CoPdCu (P3m1) / PBE / formation energy per atom 0.09 eV/atom
HfVW2Si4 (Pmm2) / AM05 (remark: doubtful: it includes the strain energy of another functional's geometry) / formation energy per atom -0.27 eV/atom